Q: What does ωB97M-V//ωB97X-D3(BJ) give for gaseous VI2 (name: vanadium diiodide)?
A: The V 3d character of the excess-electron orbital in the relaxed anion is 88 %, the I 5p character of the excess-electron orbital in the relaxed anion is 10 % and the root-mean-square radius of the excess electron's orbital at the optimized anion geometry is 1.4 Å.